When V_O + NH near the interface of a-SiO₂ on a-InGaZnO₄ (model no. 2) (d_int = 1.7 Å (in a-SiO₂, from interface #1)) is calculated with TASK (remark: one site in one model; one charge is only metastable; the passivant doesn't stay bonded at the defect; includes a wider rearrangement of the stack; its rebonding leaves an atom further out short of a bond; the same calculation in HSE06 missed its lab check), the (+4/+3) charge transition level above the a-InGaZnO₄ VBM is -1.27 eV.